binary-encounter-Bethe (BEB) theory on Hartree-Fock orbitals with an ωB97M-V threshold run on gaseous AlH3(py), name: trihydrido(pyridine)aluminium (remark: not checked against measurements) finished: total electron-impact ionization cross section at 10 eV = 0.119 Å², total electron-impact ionization cross section at 12 eV = 1.06 Å², total electron-impact ionization cross section at 15 eV = 3.00 Å², total electron-impact ionization cross section at 20 eV = 6.30 Å², total electron-impact ionization cross section at 30 eV = 11.2 Å², total electron-impact ionization cross section at 50 eV = 15.0 Å²
RPBE on r²SCAN geometries run on tetragonal TiAl₃ (space group I4/mmm), Cu-for-Ti substitution (remark: not checked against measurements) finished: solution energy (against bulk Cu and bulk Ti) = 1.86 eV
B3LYP-D4/C-PCM run on aqueous Si(OSiH3)3-GeH3, before any attack on the bond shown by the dash finished: Si-Ge distance (bond to the leaving group) = 2.369 Å
one-shot HSE06 on r²SCAN+rVV10 orbitals and geometries run on slab model of the orthorhombic Pca21 HfO₂ (100) surface (free-standing, 6 cation layers), polar axis c, with 2 HCl taken up on each face per 25 Å² cell (remark: not checked against measurements) finished: surface energy (mean of both faces, relative to the crystal and free HCl at 0 K) = 0.09 J/m2, energy relative to the bulk monoclinic (P21/c) phase and free HCl at 0 K = 95.0 meV per cation, energy of the crystal that it was cut from relative to the bulk monoclinic (P21/c) phase = 71.9 meV per cation, energy change from the bare film (per HCl taken up, negative if favorable) = -1.138 eV
HSE06 ΔSCF on r²SCAN+rVV10 geometries run on pristine AlN(101̄0), surface Al atom (bonded to 3 N, and to N of the adsorbate; 0.1 Å below the adsorbate-free surface's top heavy atom) beside intact adsorbed NF3, coverage 1.08 per nm² (remark: its lab check passed, but had no case like this; at best metastable, as a reacted form is lower) finished: core-level Al 2p3/2 binding-energy shift (relative to the substrate's own line) = 0.85 eV
B2GP-PLYP-D3(BJ)//ωB97X-D3(BJ) run on gaseous Si(allyl)(OMe)3, name: (allyl)trimethoxysilane (remark: not checked against measurements) finished: vertical ionization energy = 9.14 eV, adiabatic ionization energy (the cation is rearranged) = 8.25 eV
HSE06-D3(BJ)//r²SCAN+rVV10 run on clean Si(001)-(2×1) with a single substitutional Sb in the top layer, at the nearest equivalent site not directly bonded to the reaction site, reaction BH3(g) → BH2* + H* (dissociative adsorption) at the two atoms of one dimer (bare Si and bare Si), 2.36 nm² cell (remark: not checked against measurements) finished: adsorption energy before reaction (negative if bound) = -2.20 eV, reaction energy (from the separated reactants to the product) = -2.15 eV
scalar-relativistic CCSD(T) run on Li + I system (two neutral atoms in free space), lowest electronic state found, relative to the separate atoms (remark: not checked against measurements) finished: interaction energy (1.5 Å apart) = 4.170 eV, interaction energy (1.6 Å apart) = 1.642 eV, interaction energy (1.8 Å apart) = -1.478 eV, interaction energy (2 Å apart) = -2.975 eV
r²SCAN + spin-orbit coupling run on cubic WAl₁₂ (space group Im3̄), r2SCAN structure finished: product ρλ of resistivity and mean free path (constant mean free path) = 23.2 ×10⁻¹⁶ Ω m²
transition-state theory on r²SCAN+rVV10 run on pristine Ru(0001), reaction Ru(tmm)(CO)3 → C7H5O3Ru* + H* (by C-H scission; Ru(tmm)(CO)3 = tricarbonyl(trimethylenemethane)ruthenium) at a full inhibitor layer of isopropanol (bound by iPrOH → C3H7O* + ½ H2; 3.8 per nm²), 1.57 nm² cell, gas at 10 Pa (remark: not checked against measurements; assumes that the H is carried off; with estimated vibrations) finished: log10 of the net rate per site in s⁻¹, ignoring competing reactions (150 °C) = -3.6, log10 of the net rate per site in s⁻¹, ignoring competing reactions (250 °C) = -3.1, log10 of the net rate per site in s⁻¹, ignoring competing reactions (350 °C) = -2.8
rev-vdW-DF2 run on O* on Al/Ni-terminated NiAl(110), the most weakly bound atom of an adsorbed layer of 5.7 O atoms/nm² (4 per cell), with the others left on the surface, most stable site (remark: metastable, as a structure with another adatom moved lies lower) finished: height of O above the clean surface's top atoms = 1.07 Å, distance from O to the nearest Al = 1.77 Å, distance from O to the nearest Ni = 2.01 Å, distance from O to the nearest other O of the layer = 2.88 Å, Bader charge of O = -1.47 e
rev-vdW-DF2 run on the reaction Ir(cod)(Cp)* → Ir(cyclo[CCH2CH2CHCHCH2CH2CH])(Cp)* + H* on Ir(211), cod: 1,5-cyclooctadiene (remark: this method missed its lab check) finished: activation barrier from the adsorbed reactant = 0.34 eV, energy of the transition state relative to the gas-phase reactant = -1.84 eV
HSE06 hybrid DFT run on oxygen vacancy near the a-Al₂O₃/a-In₃GaZn₂O₈ interface, 6.7 Å into the amorphous In3GaZn2O8 from interface 2, total charge +2, reaction: H in the O vacancy + H on a nearby anion → the vacancy + H2 (remark: one path at one site in one model; an end point may not be fully relaxed; not checked against measurements) finished: forward barrier = 0.38 eV
optB88-vdW//rev-vdW-DF2 run on reaction Cu(P(CH3)3)(acac)(g) + 3 Al(C2H5)3(g) → CuAl2(s) + Al(C2H5)2(acac)(g) + P(CH3)3(g) + 7 C2H4(g) + 7/2 H2(g), acac: acetylacetonate (remark: this method missed its lab check, putting depositions too far uphill) finished: electronic reaction energy = 3.47 eV, reaction free energy with each gas at 1 bar (200 °C) = -2.55 eV, reaction free energy with each gas at 1 bar (300 °C) = -3.60 eV, reaction free energy with each gas at 1 bar (400 °C) = -4.63 eV
harmonic transition-state theory on r²SCAN+rVV10//rev-vdW-DF2 run on CH₃CCHC(CH₃)O(a) → CH₃CCHCCH₃(a) + O(a) on Al₃Sc(111)-Al/Sc (remark: the same calculation in rev-vdW-DF2 missed its lab check on barriers) finished: log10 of the forward rate constant in s⁻¹ (200 °C) = 7.4, log10 of the forward rate constant in s⁻¹ (300 °C) = 8.4, log10 of the forward rate constant in s⁻¹ (400 °C) = 9.1, log10 of the backward rate constant in s⁻¹ (300 °C, per site at unit coverages) = -7.9
optB88-vdW//rev-vdW-DF2 run on *SiHCl → *SiCl + *H on t-MoSi₂(112) (tetragonal phase, Si-terminated) (remark: the same calculation in rev-vdW-DF2 missed its lab check; the barrier may be too low, as DFT didn't follow the whole path) finished: activation barrier from the adsorbed reactant = 0.65 eV
PBE0-D3(BJ)//ωB97X-D3(BJ) run on electron-impact dissociative attachment of NbO₂Br gas forming NbO₂ and Br⁻ (remark: not checked against measurements) finished: thermochemical threshold energy at 0 K = 0.79 eV
r2SCAN meta-GGA run on zinc-blende GeSi (space group F4̄3m), P at an interstitial site (remark: the spin is unsure; a lower state may be missing) finished: unpaired electrons (charge +1) = 0.0, unpaired electrons (charge 0) = 1, unpaired electrons (charge -1) = 0.0, local moment on the P atom (charge 0, in its PAW sphere) = 0.27 μB
rev-vdW-DF2 run on tantalum adatom on graphene (remark: the same calculation in r2SCAN+rVV10 missed its lab check on metal adatoms) finished: adsorption energy from the free atom (negative if bound) = -1.665 eV
rev-vdW-DF2 run on PF* on Rh(111) finished: net Bader charge on the adsorbate = 0.17 e, work function change on adsorption (one adsorbate per 1.01 nm²) = 0.10 eV, highest harmonic wavenumber of the adsorbate = 817 cm-1
r²SCAN+rVV10 run on perovskite CaTiO3 with 1 Nb for Ti and 1 N for O in 8 formula units, lowest arrangement found, stress-free, space group P1, pseudocubic axes a ≤ b ≤ c (remark: not checked against measurements; functionals disagree on how polar it is; the cell is polar, so this may be a frozen ferroelectric's response; includes local shifts around the defects) finished: ionic polarization from formal charges = 11.7 μC/cm²
a collision-limit estimate on ωB97M-V//PBE0-D3(BJ) with Lindemann falloff run on gas-phase reaction ZrF4 → ZrF3 + F (remark: not checked against measurements) finished: log10 of an upper bound on the rate constant in s⁻¹ (300 °C, in 100 Pa of N2) = -41.9
HSE06 hybrid DFT run on Si2N2O (space group Cmc21), Cu on Si's site, charge -2, spin 1/2, about C1 symmetry, nucleus: O with 1 Si at 1.57 Å and 1 Cu at 1.85 Å, 1.85 Å from the atom with the most spin finished: net p spin on the atom (in its PAW sphere) = 0.042 electrons
vdW-DF2 run on GeH₄ adsorbed on the clean NiSi(010) surface, indexed in the Pnma setting with b shortest, coverage 0.89 per nm², intact (remark: not checked against measurements; partly dissociated, with a bond stretched by over 18%; the thin slab distorts; the surface is metastable, as it has a lower form; at best metastable, as a reacted form is lower in r2SCAN+rVV10) finished: adsorption energy (negative if bound) = 0.07 eV
r2SCAN meta-GGA run on cubic LiF (space group Fm3̄m), cleavage on the (100) plane, cut between atomic planes 1.99 Å apart, with Li and F outermost on both sides finished: rigid separation energy (at a rigid opening of 0.15 Å) = 0.055 J/m², rigid separation energy (at a rigid opening of 0.3 Å) = 0.172 J/m², rigid separation energy (at a rigid opening of 0.45 Å) = 0.299 J/m², rigid separation energy (at a rigid opening of 0.6 Å) = 0.419 J/m², rigid separation energy (at a rigid opening of 0.8 Å) = 0.552 J/m², rigid separation energy (at a rigid opening of 1.05 Å) = 0.674 J/m²
r²SCAN+rVV10 run on Y single atom on defective free-standing 1H-WS₂ monolayer with a four-atom vacancy (1 W + 3 neighbouring S) cut from the upper side, where it lands from below finished: Bader charge of Y = 1.73 e, Hirshfeld moment of Y = 0.01 μB, net spin moment = 1 μB, shortest Y-S distance = 2.51 Å, shortest Y-W distance = 3.00 Å
RPBE on r²SCAN geometries run on Ta4N3 (space group I4/mmm), dissolved Ru, an ordered alloy, rich limits set by the pure elements or spontaneous vacancies, ignoring other compounds (remark: not checked against measurements; this route is in doubt) finished: equilibrium activation energy of diffusion as an interstitial, from its most stable site (Ta-rich) = 6.44 eV, equilibrium activation energy of diffusion as an interstitial, from its most stable site (N-rich) = 6.53 eV
optB88-vdW//rev-vdW-DF2 run on CHCCHCHCHO adsorbed on Mo(110) (remark: the same calculation in rev-vdW-DF2 missed its lab check) finished: adsorption energy (negative if bound) = -5.96 eV, formation energy (against CH4(g), H2O(g) and H2(g)) = 2.98 eV
CCSD(T)//ωB97X-D3(BJ) run on the gas-phase ion-pair formation e⁻ + C2F5CN → CF3CFCN⁺ + F⁻ + e⁻, parent molecule: pentafluoropropionitrile (remark: not checked against measurements) finished: thermochemical threshold energy at 0 K = 11.48 eV
ωB97M-V//r²SCAN+rVV10 run on ZrCp(NMe2)3 adsorbed on amorphous Si3N4 with 4.3 NH2 and 4.3 NH per nm², coverage 0.86 per nm², intact (remark: not checked against measurements; partly dissociated, with a bond stretched by over 18%; one small patch, and a learned potential made the glass; the surface is metastable, as it has a lower form; a bond of the surface opens) finished: adsorption energy (negative if bound) = -1.76 eV
transition-state theory on RPBE run on silver adatom on nickel (111) (remark: the same calculation in r2SCAN+rVV10 missed its lab check on barriers; only a scale, as the barrier is under 3 kT) finished: rate per path of hopping in the easiest direction (25 °C) = 1.9e+11 s⁻¹, rate per path of hopping in the easiest direction (100 °C) = 2.7e+11 s⁻¹, rate per path of hopping in the easiest direction (250 °C) = 3.9e+11 s⁻¹, rate per path of hopping in the easiest direction (400 °C) = 4.9e+11 s⁻¹
ωB97M-V//ωB97X-D3(BJ) run on unimolecular dissociation pathway SiCl(NH₂)₂⁻ → NH₂⁻ + SiCl(NH₂) in vacuum (remark: not checked against measurements) finished: dissociation energy at 0 K = 3.37 eV